- rhombohedral SrTeSO6 in R3: r²SCAN+D3(BJ)-ATM electron band mass 1.10 m0
- cubic CaSiO3 perovskite in Pm-3m: r2SCAN static k value 20 [experiment: CaSiO3 (wollastonite, P-1): static permittivity = 6]